Simulation summary

Q: What does PBEsol give for Co (space group No. 194) ([10-10] tensile deformation with full transverse and shear relaxation) (remark: past the first instability in PBEsol)?
A: The d(Co–Co) (most elongated Co–Co bond, tensile strain ε = 27.5%) is 2.962 Å and the d(Co–Co) (most elongated Co–Co bond, tensile strain ε = 30%) is 3.011 Å.